Compound; Method; Remark; log10 of an upper bound on the high-pressure rate constant in s⁻¹ at 200 °C; log10 of an upper bound on the high-pressure rate constant in s⁻¹ at 300 °C; log10 of an upper bound on the high-pressure rate constant in s⁻¹ at 400 °C
gas-phase reaction Mn(SiH3)(CO)5 → Mn(SiH3)(CO)4 + CO; a collision-limit estimate on r²SCAN-D4//PBE0-D3(BJ); not checked against measurements; -3.8; 0.1; 2.9